compound  system  theory  mean NN distance [Å]  out-of-plane distance between the outermost atoms [Å]  distance from a substituted site to the nearest host atom in the film [Å]
Pt3Pd2  (110) film, about 8 Å thick ({100} on the underlying cubic axes), with Ni for the outermost Pd  GGA-PBEsol  2.614  5.652  2.584